First-principles data

| Formula | Space group | Case | Method | Remark | Result |
|---|---|---|---|---|---|
| gaseous GeH3(NEt2) | - | name: (diethylamino)germane | ωB97X-D3(BJ) | - | stockholder (Hirshfeld) charge on Ge 0.32 e; lowest Hirshfeld charge on a terminal H atom bonded to the central Ge -0.08 e; Hirshfeld charge of the most positive terminal H attached to the central Ge -0.06 e; stockholder (Hirshfeld) charge of the diethylamido ligand -0.12 e |
| gaseous AlMe2(SiMe3) | - | name: dimethyl(trimethylsilyl)aluminium | ωB97M-V without VV10//ωB97X-D3(BJ) | - | μ$_{tot}$ 0.02 D |
| Al_Ga with added H near the a-HfO$_2$/a-InGaZnO$_4$ interface | - | at a depth of 6.4 Å in amorphous InGaZnO$_4$ from interface 1 | HSE06 hybrid DFT | one site in one model; not checked against measurements | H binding energy relative to interstitial H 5.8 Å into a-InGaZnO$_4$, positive if bound, E$_F$ at the VBM of a-InGaZnO$_4$ -0.31 eV; E$_b$ (positive if bound) vs. interstitial H 5.8 Å into amorphous InGaZnO$_4$, E$_F$ at mid-gap of amorphous InGaZnO$_4$ -0.31 eV; E$_b$ (positive if bound) vs. interstitial H 5.8 Å into amorphous InGaZnO$_4$, E$_F$ at the conduction band minimum of amorphous InGaZnO$_4$ -0.31 eV |
| hexagonal Zr$_5$InPb$_3$ | P6$_3$/mcm, No. 193 | geometry optimized at the r²SCAN level | r2SCAN + Boltzmann transport with a constant mean free path | this method missed its lab check; the bands' parts of the mean Hall coefficient nearly cancel, so unequal scattering could change even its sign; so anisotropic that a polycrystal's value can lie far from the mean | apparent carrier concentration from the magnitude of the mean Hall coefficient at 295 K 2.15 ×10²² cm⁻³; Hall mobility per nm of mean free path at 295 K 1.18 cm² V⁻¹ s⁻¹ |